optB88-vdW on rev-vdW-DF2 geometries gives an ordered monolayer of the thiol C8H18S (R-SH → RS* + ½ H2, R = octyl) on bare Rh(111) (4.6 molecules per nm², 2 per cell) (remark: not checked against measurements) a reaction energy per molecule relative to the uncoated surface and gas-phase molecules (negative = favorable) of -2.76 eV.

optB88-vdW on rev-vdW-DF2 geometries gives an ordered monolayer of the sulfonic acid C18H38O3S (R-SO3H → RSO3* + ½ H2, R = octadecyl) on Cu(111) (clean surface) (molecular coverage 3.64 nm⁻², 1 per periodic cell) (remark: not checked against measurements) a reaction energy per molecule relative to the uncoated surface and gas-phase molecules (negative = favorable) of -3.10 eV.

rev-vdW-DF2 predicts that an ordered monolayer of the carboxylic acid C12H24O2 (R-COOH → RCOO* + ½ H2, R = undecyl) on bare Mo(110) (4.09 molecules per nm², 2 per cell) (remark: not checked against measurements; a carboxylate has bent over, and binds through its carbon too) has a reaction energy per molecule relative to the uncoated surface and gas-phase molecules (negative = favorable) of -3.15 eV and a grafting energy per unit area from the vapour onto the ungrafted surface (negative = favourable) of -12.9 eV/nm².

BEEF-vdW on rev-vdW-DF2 geometries gives an ordered monolayer of the thiol C18H38S (R-SH → RS* + H*, R = octadecyl, H* on a surface anion) on WO3(001) (monoclinic, clean surface) (molecular coverage 3.69 nm⁻², 2 per periodic cell) (remark: not checked against measurements; protons moved, so the layer isn't quite the equation's product) a reaction energy per molecule relative to the uncoated surface and gas-phase molecules (negative = favorable) of -1.72 eV.

rev-vdW-DF2 predicts that an ordered monolayer of the aminosilane C16H37NSi (O-H* + R-SiMe2(NMe2) → O-SiMe2R* + HNMe2, R = dodecyl) on α-quartz SiO2(0001) with 9.7 geminal silanols per nm² (2.44 molecules per nm², 2 per cell) (remark: not checked against measurements) has a reaction energy per molecule relative to the uncoated surface and gas-phase molecules (negative = favorable) of -1.27 eV and a grafting energy per unit area from the vapour onto the ungrafted surface (negative = favourable) of -3.1 eV/nm².

r2SCAN+rVV10 on rev-vdW-DF2 geometries predicts that an ordered monolayer of the thiol C12H26S (R-SH → RS* + H*, R = dodecyl, H* on a surface anion) on clean α-Al2O3(0001) surface (molecular coverage 5.11 nm⁻², 1 per periodic cell) (remark: not checked against measurements) has a reaction energy per molecule relative to the uncoated surface and gas-phase molecules (negative = favorable) of -2.41 eV.

BEEF-vdW on rev-vdW-DF2 geometries predicts that an ordered monolayer of the alkyne C14H26 (R-C≡CH → RCC* + ½ H2, R = dodecyl) on bare Ru(0001) (3.97 molecules per nm², 1 per cell) (remark: not checked against measurements) has a reaction energy per molecule relative to the uncoated surface and gas-phase molecules (negative = favorable) of -2.76 eV and a WF of the uncoated surface of 5.23 eV.

BEEF-vdW on rev-vdW-DF2 geometries predicts that an ordered monolayer of the phosphonic acid C11H25O3P (R-PO(OH)2 → RPO3H* + ½ H2, R = undecyl) on clean TiN(100) surface (molecular coverage 3.74 nm⁻², 1 per periodic cell) (remark: not checked against measurements) has a reaction energy per molecule relative to the uncoated surface and gas-phase molecules (negative = favorable) of -3.27 eV and a WF of the uncoated surface of 3.15 eV.

rev-vdW-DF2 gives an ordered monolayer of the carboxylic acid C7H5F9O2 (R-COOH → RCOO* + H*, R = 1H,1H,2H,2H-perfluorohexyl, H* on a surface anion) on clean Cu2O(111) surface (molecular coverage 3.23 nm⁻², 1 per periodic cell) (remark: not checked against measurements; a non-stoichiometric surface may be more stable; protons moved, so the layer isn't quite the equation's product; includes a rearrangement of the surface) a reaction energy per molecule relative to the uncoated surface and gas-phase molecules (negative = favorable) of -1.96 eV and a grafting energy per unit area from the vapour onto the ungrafted surface (negative = favourable) of -6.3 eV/nm².

r2SCAN+rVV10 on rev-vdW-DF2 geometries gives an ordered monolayer of the phosphonic acid C11H25O4P (R-PO(OH)2 → RPO3H* + H*, R = 11-hydroxyundecyl, H* on a surface anion) on HfO2(-111) (monoclinic, clean surface) (molecular coverage 4.58 nm⁻², 2 per periodic cell) (remark: not checked against measurements; a proton has passed between the heads, so the equation gives their average form) a reaction energy per molecule relative to the uncoated surface and gas-phase molecules (negative = favorable) of -3.90 eV.

r2SCAN+rVV10 on rev-vdW-DF2 geometries predicts that an ordered monolayer of the phosphonic acid C8H19O3P (R-PO(OH)2 → RPO3H* + H*, R = octyl, H* on a surface anion) on clean anatase TiO2(101) surface (molecular coverage 5.17 nm⁻², 2 per periodic cell) (remark: not checked against measurements; protons moved, so the layer isn't quite the equation's product) has a reaction energy per molecule relative to the uncoated surface and gas-phase molecules (negative = favorable) of -2.68 eV.

BEEF-vdW on rev-vdW-DF2 geometries gives an ordered monolayer of the thiol C11H24S (R-SH → RS* + ½ H2, R = undecyl) on Pt(111) (clean surface) (molecular coverage 4.28 nm⁻², 2 per periodic cell) (remark: not checked against measurements) a reaction energy per molecule relative to the uncoated surface and gas-phase molecules (negative = favorable) of -1.79 eV and a WF of the uncoated surface of 5.92 eV.

r2SCAN+rVV10 on rev-vdW-DF2 geometries gives an ordered monolayer of the phosphonic acid C11H25O3P (R-PO(OH)2 → RPO3H* + ½ H2, R = undecyl) on bare W(110) (3.54 molecules per nm², 1 per cell) (remark: not checked against measurements) a reaction energy per molecule relative to the uncoated surface and gas-phase molecules (negative = favorable) of -3.69 eV and a WF of the uncoated surface of 5.02 eV.

optB88-vdW on rev-vdW-DF2 geometries predicts that an ordered monolayer of the sulfonic acid C4H10O3S (R-SO3H → RSO3* + ½ H2, R = butyl) on Co(0001) (clean surface) (molecular coverage 4.76 nm⁻², 1 per periodic cell) (remark: not checked against measurements) has a reaction energy per molecule relative to the uncoated surface and gas-phase molecules (negative = favorable) of -1.87 eV.

BEEF-vdW on rev-vdW-DF2 geometries predicts that an ordered monolayer of the phosphonic acid C4H11O3P (R-PO(OH)2 → RPO3H* + H*, R = butyl, H* on a surface anion) on bare wurtzite ZnO(10-10) (3.98 molecules per nm², 2 per cell) (remark: not checked against measurements; a proton has passed between the heads, so the equation gives their average form) has a reaction energy per molecule relative to the uncoated surface and gas-phase molecules (negative = favorable) of -2.77 eV.

rev-vdW-DF2 gives an ordered monolayer of the alkyne C10H18 (R-C≡CH → RCC* + ½ H2, R = octyl) on Au(111) (clean surface) (molecular coverage 4.58 nm⁻², 1 per periodic cell) (remark: not checked against measurements; without the herringbone reconstruction) a reaction energy per molecule relative to the uncoated surface and gas-phase molecules (negative = favorable) of -0.42 eV, a grafting energy per unit area from the vapour onto the ungrafted surface (negative = favourable) of -1.9 eV/nm² and a WF of the uncoated surface of 5.44 eV.